DFT results

[DFT (PBE)] ordered W₀.₅Mo₀.₅O₃ (No. 225): wavenumber of the lowest-lying optical phonon at the Brillouin zone centre (negative if imaginary) = -575.4 cm-1
[MACE-MPA-0 (machine-learned potential)] Ca3HfCAs2 (P-6m2): wavenumber of the lowest-lying optical phonon at the Brillouin zone centre (negative if imaginary) = 13.65 cm-1
[PET-OMat-S (machine-learned potential)] WTi₃Si₈ (No. 8): wavenumber of the lowest-lying optical phonon at the Brillouin zone centre (negative if imaginary) = 89.20 cm-1
[PET-OMAD-S (machine-learned potential)] GaCuSTe (No. 24): wavenumber of the lowest-lying optical phonon at the Brillouin zone centre (negative if imaginary) = 51.99 cm-1
[SevenNet-0 (machine-learned potential)] Pt2GaSb (Pmn21): wavenumber of the lowest-lying optical phonon at the Brillouin zone centre (negative if imaginary) = 48.56 cm-1
[DFT (PBEsol)] Zn₃SeTe₂ (No. 119), +2.4% uniaxial strain along [001]: wavenumber of the lowest-lying optical phonon at the Brillouin zone centre (negative if imaginary) = 50.78 cm-1
[DFT (PBEsol)] BAl2P2As (Imm2): wavenumber of the lowest-lying optical phonon at the Brillouin zone centre (negative if imaginary) = 98.04 cm-1
[DFT (PBE)] InGa3As2Sb2 (P3m1), +2.4% biaxial strain in the (0001) plane, other dimensions held: wavenumber of the lowest-lying optical phonon at the Brillouin zone centre (negative if imaginary) = 32.33 cm-1
[DFT-LDA] ordered GaP₀.₅Sb₀.₅ (No. 166): wavenumber of the lowest-lying optical phonon at the Brillouin zone centre (negative if imaginary) = 73.08 cm-1
[DFT (PBEsol)] Ta₂O₅ (No. 65), +1.6% biaxial strain in the (001) plane (remark: doubtful): wavenumber of the lowest-lying optical phonon at the Brillouin zone centre (negative if imaginary) = -70.43 cm-1
[EAM (force field)] Cu₅Co₃ (No. 10): wavenumber of the lowest-lying optical phonon at the Brillouin zone centre (negative if imaginary) = 84.14 cm-1
[PET-OMAD-S (machine-learned potential)] Sn₆TeS₂Se₃ (No. 8): wavenumber of the lowest-lying optical phonon at the Brillouin zone centre (negative if imaginary) = 27.34 cm-1
[SevenNet-0 (machine-learned potential)] Co₂Ta (No. 227): wavenumber of the lowest-lying optical phonon at the Brillouin zone centre (negative if imaginary) = 57.11 cm-1
[PET-OMat-S (machine-learned potential)] BiLiTl₂Cl₆ (No. 123): wavenumber of the lowest-lying optical phonon at the Brillouin zone centre (negative if imaginary) = -47.98 cm-1
[DFT (PBE)] wurtzite CdS: wavenumber of the lowest-lying optical phonon at the Brillouin zone centre (negative if imaginary) = 43.20 cm-1
[rigid-ion Morse (force field)] ordered Ba₀.₅Ca₀.₅SnO₃ (No. 121): wavenumber of the lowest-lying optical phonon at the Brillouin zone centre (negative if imaginary) = -52.20 cm-1